First-principles data

Crystal, Space group, System, Functional, Remark, Substitution energy [eV]
AlGa2InP4, P3m1, "substitutional lead impurity at the indium site, 1 in every 4 substituted", optB88-vdW, doubtful: it includes the strain energy of another functional's geometry, 1.63